Computed values

Calculations on gamma-Mg₂GeO₄ with r2SCAN's bands fitted to HSE06's (with spin-orbit coupling) yield an Eg of the adopted band structure in HSE06 with spin-orbit interaction of 5.26 eV. With HSEsol, we obtain for Zn3PBr3 (Pm) a calculated minimum vertical gap between the valence and conduction bands of 2.61 eV, a calculated band gap with SOC of 2.61 eV, a density of 4.29 g/cm^3 and an E_hull (compound itself excluded from the hull) of -10 meV/atom. With r2SCAN, we obtain for the (312) surface of SrMg2Au4 (I4/mmm) an E_vac − EF of 3.77 eV. Calculations on PaCo12B6 (R-3m) with r2SCAN yield a density of 9.03 g/cm^3, an E_hull (compound itself excluded from the hull) of 12 meV/atom, an energy of cohesion of 5.53 eV atom⁻¹ and a total density of states (TDOS) at EF of 0.41 per eV per atom. Calculations on AlInCu₂O₄ (#164) with PBEsol, with HSE06's band energies yield a relative contribution of acoustic modes to the resistivity of holes, to the nearest 5% of 5 %, a momentum relaxation time τm for holes of 19 fs, a hole mobility parallel to the c axis of a uniaxial crystal of 3 cm² V⁻¹ s⁻¹, a μp along the axis of maximum hole mobility, from full matrix elements of 17 cm² V⁻¹ s⁻¹, a p-type Seebeck coefficient magnitude predicted by that model for 10¹⁸ carriers/cm³ of 710 μV/K and a density of states effective mass m*d of holes from HSE06 bands of 9.33 m₀. With r2SCAN, we obtain for NiTaO4 (I41md) a density of 7.93 g/cm^3, an E_hull (compound itself excluded from the hull) of 55 meV/atom and an energy of cohesion of 6.19 eV atom⁻¹. Calculations on Ba3Ga2Ge2 (Immm) with r2SCAN yield a London magnetic penetration depth of the defect-free crystal (r2SCAN plus any SOC correction) of 107 nm, a clean-limit coherence length (r2SCAN, with any SOC correction) of 3358 nm, a product λ⟨ω²⟩ of EPC constant and mean square phonon frequency in r2SCAN, with any SOC correction of 53 meV² and an Allen–Dynes logarithmic average frequency of 10.1 meV. Calculations on Ti₂Cd₃O₇ (#36) (temperature: 300, mass of: Cd, mass: 65.4) with Boltzmann equation in r2SCAN, with Cd's mass set to 65.4 yield an off-diagonal share of the phonon thermal conductivity at 300 K from r2SCAN Boltzmann transport with one atomic species assigned a different mass of 30.96 %, a relative weight of four-phonon processes in the scattering of heat-conducting phonons at 300 K after changing the mass of one atomic species (r2SCAN Boltzmann transport) of 11.1 %, a Λ50 at 300 K (phonon BTE, r2SCAN, mass of one element changed) of 25.3 nm, a κL along a at 300 K (BTE, r2SCAN, one element's mass modified) of 2.80 W/m-K, a b-direction κph at 300 K from the Peierls–Boltzmann equation at the r²SCAN level, with one element assigned a different atomic mass of 2.81 W/m-K and a phonon thermal conductivity in the c direction at 300 K from the BTE with r2SCAN force constants and one element assigned a different mass of 2.76 W/m-K. With r2SCAN, we obtain for Mg₂Ge₃O₈ (#186) a B0 of 163 GPa. Calculations on Ta4SnC2 (Cmcm) (element: Ta) with r2SCAN, harmonic yield a lowest zone-center optical phonon frequency from r2SCAN (imaginary modes shown as negative) of 27 1/cm, a highest zone-centre mode frequency from r²SCAN, neglecting LO–TO splitting of 633 1/cm, a r2SCAN minimum phonon frequency ω_min over cell-doubling modes (< 0 if imaginary) of 28 1/cm, a largest imaginary phonon frequency (r2SCAN, given as negative, 0 if none) of 0 1/cm, a max. phonon freq. (r2SCAN) of 633 1/cm and a mode-averaged phonon frequency ω_avg from the r2SCAN meta-GGA of 264 1/cm. With r2SCAN, we obtain for Ho₃S₂ (#166) (remark: 4f moments left out) a magnetic moment per atom of 0.21 μB per atom. With Boltzmann equation in r2SCAN+rVV10, we obtain for BiCuO2 (P21/m) a fractional contribution of intermode tunnelling to κph at T = 300 K from the phonon Boltzmann equation in r2SCAN of 3.73 %, a r2SCAN+rVV10 anisotropy ratio (max/min) of the lattice thermal conductivity at 300 K of 2.03, a smallest principal value of the lattice thermal conductivity tensor at 300 K from the Boltzmann transport equation with r²SCAN of 3.33 W/m-K, a mode-averaged phonon linewidth normalized by frequency at 300 K in r2SCAN with van der Waals corrections of 3.2 % and a mean κ_lat at T = 300 K obtained by solving the phonon Boltzmann equation with r2SCAN force constants of 5.31 W/m-K. Calculations on a (111)-oriented AuCu3-type In₃Sc surface (#221) with r2SCAN yield an E_vac − EF of 4.09 eV. With Boltzmann equation in the hybrid HSE06, we obtain for chalcopyrite CuBSe₂ (#122) (temperature: 300) an average lattice thermal conductivity at 300 K from the Boltzmann transport equation (HSE06) of 6.50 W/m-K, a min. principal κL (300 K, BTE, HSE06) of 6.22 W/m-K, a lattice thermal conductivity anisotropy ratio κ_max/κ_min at 300 K (BTE, HSE06) of 1.14, a mean relative phonon linewidth at 300 K (BTE, HSE06) of 1.55 % and a relative coherence contribution to the lattice thermal conductivity at 300 K (BTE, HSE06) of 2.80 %. With r2SCAN, we obtain for a (010)-oriented Sr₂F₅ surface (#72) an ionization energy of 8.32 eV. Calculations on Pt₄La₃ (#148) with r2SCAN yield a room-temperature resistivity of 81.0 μΩ cm. With r2SCAN, we obtain for Ti₅HfC₅ (#12) a magnetic moment per atom of 0.00 μB per atom. With r2SCAN, we obtain for AlCu₅Pt₄ (#2) a volume per atom of 13.2 Å³/atom. Calculations on a (103)-oriented Ni₃Fe₂ surface (#139) with r2SCAN yield a γ_surf of 2.49 J m⁻². Calculations on ThTc2Si2 (I4/mmm) with r2SCAN, from the optical spectrum yield a free-carrier plasma frequency ωp of 4.43 eV. With PBEsol, we obtain for AlRhY (#62) a room-temperature resistivity of 42.4 μΩ cm. Calculations on TaPbS₂ (#187) with r2SCAN yield a magnetic moment per atom of 0.00 μB per atom. Calculations on CdSc2Se4 (Fd-3m) with TASK yield a calculated difference between the minimum direct gap and the fundamental gap with the TASK functional of 0.00 eV. With r2SCAN+U, we obtain for Ni₂MnTi₃As₆O₂₄ (#146) an E_f of -1.90 eV atom⁻¹. Calculations on SnZn₂GeP₄ (#82) with Boltzmann equation in the hybrid HSE06 yield a relative coherence contribution to the lattice thermal conductivity at 300 K (BTE, HSE06) of 0.24 %, a lattice thermal conductivity anisotropy ratio κ_max/κ_min at 300 K (BTE, HSE06) of 1.01, a min. principal κL (300 K, BTE, HSE06) of 32.85 W/m-K, a mean relative phonon linewidth at 300 K (BTE, HSE06) of 0.64 % and a Tr(κph)/3 at 300 K at the HSE06 level of 33.0 W/m-K. Calculations on a (111)-oriented In₂TiMg surface (#123) with r2SCAN+rVV10 yield an E_vac − EF of 4.24 eV. With r2SCAN+rVV10, we obtain for a (301)-oriented In₄Hg₂Rb surface (#139) an E_vac − EF of 3.38 eV. Calculations on NiMnAs (#62) with r2SCAN, with independent particles yield an imaginary refractive index k of the film at 365 nm of 2.27 and a film RI at 365 nm of 2.38. With r2SCAN, we obtain for a (010)-oriented Sr₂Zn₃P₂O₁₄Te₂ surface (#14) an ionization energy of 6.13 eV. Calculations on the (012) surface of BaLaGaO4 (P212121) with r2SCAN yield a γ_surf of 1.01 J m⁻². Calculations on a (112)-oriented CuAu-ordered Ga₂SbAs surface (#115) with r2SCAN yield a γ_surf of 0.58 J m⁻². With r2SCAN, we obtain for AgYBaTe₃ (#63) a largest principal value of the r2SCAN BTE lattice thermal conductivity tensor at 300 K of 1.71 W/m-K and a ratio of polycrystalline to single-crystal lattice thermal conductivity for 50 nm grains at 300 K in r2SCAN of 67.9 %.